First-principles data

NiCp2 adsorbed on Ni/Si-terminated NiSi(111) precovered with 7.8 Ni per nm², slab cell with a surface area of 1.54 nm²; rev-vdW-DF2 (remark: an adsorbate's ring lies on the surface, and has nearly left its metal); d$_{min}$(Ni–Si), adsorbate Ni to surface Si: 2.29 angstrom; shortest Ni(adsorbate)–Ni(surface) bond length: 2.47 angstrom; d$_{min}$(C–Ni), adsorbate C to surface Ni: 2.05 angstrom; longest C-C bond length in the adsorbate: 1.48 angstrom; longest Ni–C bond in the adsorbed species: 2.27 angstrom
clean (100) surface of germanium with p(2×2) ordering of buckled dimers, C atom (bonded to H and 2 C; one of 2 alike) of intact adsorbed thiophene, surface coverage 0.78 nm⁻²; r2SCAN on r2SCAN+rVV10 geometries (remark: less sure, as electrons probably drifted into a level that the hole pulls down); Bader charge of C with the core hole (hole charge included): -1.25 e; increase in the adsorbate's Bader electron population with the core hole (an overestimate of the charge transfer): 0.44
Al(N(CH$_3$)$_2$)2(Me-amd)/NiAl(110) (Al/Ni-terminated), Me-amd: N,N'-dimethylacetamidinate; detailed balance with unit sticking on r2SCAN+rVV10//rev-vdW-DF2 (remark: the same calculation in rev-vdW-DF2 missed its lab check on binding energies); desorption rate constant at 200 °C, log10(k/s⁻¹): -2.7; desorption rate constant at 300 °C, log10(k/s⁻¹): 1.8
V_O near the a-SiO$_2$/1L-MoS$_2$ interface, at a depth of 5.1 Å in amorphous SiO$_2$ from interface 1, 2-fold coordinated by Si; HSE06+D3(BJ) (remark: one site in one model; not converged with the cell's size; this method missed its lab check); defect effective U parameter centered on charge state +1: -1.40 eV
monoclinic hafnium oxide, yttrium–hydrogen complex (Y$_{Hf}$–H$_{i}$), charge -1, spin 1/2, about C1 symmetry, nucleus: O with 4 Hf at 2.12 to 2.29 Å, 2.13 Å from the atom with the most spin; DD-PBE0 on HSE06 geometries (remark: this charge is never the stable one); isotropic ¹⁷O HFCC: -2.60 MHz; anisotropic part b of the ¹⁷O hyperfine interaction (A∥ = a$_{iso}$ + 2b): -6.99 MHz; nuclear quadrupole coupling constant of ¹⁷O: -0.37 MHz; atomic spin population (Voronoi partitioning): 0.087 electrons
cubic yttrium oxide, diffusion of interstitial arsenic, path: the lowest for long-range travel, charge +3; PBEsol (remark: not checked against measurements); migration energy ΔE$_m$: 1.83 eV; migration volume ΔV$_m$ = ∂E$_m$/∂P: 6.3 Å³; lowest slope of migration energy vs. tensile biaxial strain in the (001) plane among hop orientations: -147 meV/%; biaxial strain sensitivity of the activation energy for migration, (001) plane, tension positive, signed maximum over orientations: -8 meV/%; minimum strain derivative of the migration barrier over orientations, uniaxial stress along [110] (tensile strain positive): -102 meV/%; (∂E$_m$/∂ε)_max over orientations, uniaxial stress along [110], tension positive: 49 meV/%
0.5 ML O(3-fold hollow)/Mo(110)-(2×1), C atom (in C4H10O3P; bonded to 2 H and 2 C; one of 2 alike) of reacted BuPO3H2 (split into C4H10O3P (on Mo) and H (on O)), surface coverage 0.55 nm⁻²; r2SCAN on r2SCAN+rVV10 geometries (remark: other products may be lower); Bader effective charge of carbon in the ground state: 0.05 e; Bader charge of C with the core hole (hole charge included): -1.06 e; increase in the adsorbate's Bader electron population with the core hole (an overestimate of the charge transfer): 0.17; range (max − min) of C 1s shifts over like atoms in the initial-state approximation: 0.26 eV
gas-phase dissociative ionization e⁻ + Co(CO)(NO)(py) → Co(CO)(py)⁺ + NO + 2 e⁻, py: pyridine; PBE0-D3(BJ)//ωB97X-D3(BJ) (remark: not checked against measurements; the double hybrid and the other functionals disagree); thermochemical threshold at 0 K: 7.28 eV
clean Pd(111) surface, O atom (bonded to C; O-C 1.14 Å; one of 3 alike) of intact adsorbed Mo(CO)6, surface coverage 0.95 nm⁻²; r2SCAN on r2SCAN+rVV10 geometries (remark: at best metastable, as a reacted form is lower); Bader effective charge of oxygen in the ground state: -1.12 e
ZrO$_2$ (polar orthorhombic Pca2₁) doped with In on 6.25% of the cation sublattice and charge-balanced by vacancies on 1.56% of O sites, ε = +2% (biaxial), (111) film, Zr$_{30}$In$_2$O$_{63}$ SQS supercell, uniform P reversal along the tetragonal-mediated path; r2SCAN+rVV10 (remark: this method missed its lab check; probably an upper bound; real films switch at far lower fields); forward intrinsic coercive field (maximum-slope estimate from the switching path): 6.2 MV/cm; homogeneous-switching coercive field from the path's steepest slope, backward: 7.2 MV/cm
non-polar orthorhombic (Pbcn) Hf0.5Zr0.5O2 with Sc on 12.5% of the cation sites and Mo on 6.25% of the cation sites, stress-free, one quasi-random Hf13Zr13Sc4Mo2O64 cell; r2SCAN+rVV10; unit-cell volume per cation site: 36.36 Å³
threefold-coordinated Si atom with one dangling bond and three Si neighbours, near the interface between SiO$_2$ and Si(001) (model no. 3), 0.8 Å into the Si from interface 2, total charge 0, reaction: Si• + HCl → Si-Cl + H; LC-ωPBE (remark: one path at one site in one model; the released atom ends up bonded, not free; may include a change elsewhere in the stack; not checked against measurements); reverse energy barrier: 1.06 eV